First-principles data

With GGA-PBEsol, we obtain for Al substituting for Pt in a sheet of PtSe2 (1 in 12) a calculated largest gap near E$_F$ of 1.290 eV and a calculated HOMO-LUMO gap of 0.000 eV.
With SevenNet-l3i5 (machine-learned potential), we obtain for selenium on the oxygen site (Se$_{O}$) in cubic MgO$_2$ (1 out of 32) a substitutional energy of 2.65 eV.